DFT results

formula; symmetry; system; method; result
orthorhombic V6Ni3Pt; #38; 12 GPa; r²SCAN; density of states within about 0.2 eV of the Fermi level 0.878 states/eV per atom
Pd5Mg; C2/m; -; GGA-PBEsol; density of states within about 0.2 eV of the Fermi level 1.227 states/eV per atom
Ba2SrFeO6; I4/m; -; OFR2; "density of states within about 0.2 eV of the Fermi level 0.470 states/eV per atom; spin polarisation near the Fermi level -99.81 %; largest spin moment on one atom 2.287 μB"
tetragonal MgWCo4Ga2; #123; -; AM05; "density of states within about 0.2 eV of the Fermi level 0.588 states/eV per atom; spin polarisation near the Fermi level 51.71 %; largest spin moment on one atom 0.538 μB"
orthorhombic Sn5Pb3Si2; #44; biaxially strained by -4.5% in the (010) plane; GGA-PBEsol; "density of states within about 0.2 eV of the Fermi level 0.231 states/eV per atom; mean in-plane stress, positive in tension -2.532 GPa"
tetragonal AgCu; #123; +1% uniaxial deformation along [100]; BEEF-vdW; "density of states within about 0.2 eV of the Fermi level 0.295 states/eV per atom; energy relative to the unstrained cell 0.341 meV/atom; uniaxial stress, positive in tension 0.652 GPa"
cubic V3Ni; #223; at the lattice parameters of V3Ir; rVV10; density of states within about 0.2 eV of the Fermi level 1.658 states/eV per atom
tetragonal Ta2CrCu; #123; -; r²SCAN; "density of states within about 0.2 eV of the Fermi level 0.873 states/eV per atom; mean Fermi velocity 2.978 10⁵ m/s; shear modulus (Hill average) 51.13 GPa; Young's modulus (Hill average) 142.0 GPa; elastic constant C11 312.1 GPa; elastic constant C12 179.6 GPa"
rhombohedral Ti3SbTe6; #148; -; r²SCAN+rVV10; density of states within about 0.2 eV of the Fermi level 0.774 states/eV per atom
rhombohedral LiRuSe3; #148; -; GGA-PBEsol; density of states within about 0.2 eV of the Fermi level 0.725 states/eV per atom
tetragonal YCrRh6; #123; -; r²SCAN; density of states within about 0.2 eV of the Fermi level 0.809 states/eV per atom
tetragonal MnCu4Hg5; #123; biaxially strained by -2.4% in the (001) plane; vdW-DF2; "density of states within about 0.2 eV of the Fermi level 0.392 states/eV per atom; spin polarisation near the Fermi level -26.38 %; largest spin moment on one atom 3.757 μB"
HfTi2Se6; C2/m; -2.4% biaxial strain in the (001) plane; WC; density of states within about 0.2 eV of the Fermi level 0.165 states/eV per atom
Co5Al3; P3m1; -; DFT-LDA; "density of states within about 0.2 eV of the Fermi level 0.884 states/eV per atom; spin polarisation near the Fermi level -41.21 %; largest spin moment on one atom 1.624 μB"
orthorhombic Sc2Ni2Zn; #71; 4 GPa; SOGGA; density of states within about 0.2 eV of the Fermi level 0.612 states/eV per atom
hexagonal TiS (titanium monosulfide); #187; -; GGA-PBEsol; "density of states within about 0.2 eV of the Fermi level 0.187 states/eV per atom; mean Fermi velocity 2.254 10⁵ m/s"
rock-salt ThN; Fm-3m; -; rVV10; "density of states within about 0.2 eV of the Fermi level 0.505 states/eV per atom; mean Fermi velocity 6.924 10⁵ m/s; shear modulus (Hill average) 86.67 GPa; Young's modulus (Hill average) 222.7 GPa; elastic constant C11 317.0 GPa; elastic constant C12 100.5 GPa"
orthorhombic Al3PAs2; #71; -; WC; density of states within about 0.2 eV of the Fermi level 0.371 states/eV per atom
Sn6Al2PN; C2/m; -; HSE; density of states within about 0.2 eV of the Fermi level 0.362 states/eV per atom
tetragonal UAgP2; #139; -; HSE; "density of states within about 0.2 eV of the Fermi level 0.365 states/eV per atom; spin polarisation near the Fermi level 54.93 %; largest spin moment on one atom 1.783 μB"
monoclinic Ta9Ir; #12; +2% uniaxial deformation along [010]; GGA-PBEsol; "density of states within about 0.2 eV of the Fermi level 0.892 states/eV per atom; energy relative to the unstrained cell 4.034 meV/atom; uniaxial stress, positive in tension 3.870 GPa"
tetragonal LaCr2Si2; #139; -0.8% uniaxial deformation along [110]; BEEF-vdW; "density of states within about 0.2 eV of the Fermi level 0.519 states/eV per atom; largest spin moment on one atom 2.272 μB"
hexagonal Ti2ZrRuN4; #187; at the lattice parameters of Ti2MoRuN4; LAK; density of states within about 0.2 eV of the Fermi level 0.610 states/eV per atom
monoclinic CuSiS2Se; #12; biaxially strained by +2.4% in the (001) plane; EV93; density of states within about 0.2 eV of the Fermi level 0.665 states/eV per atom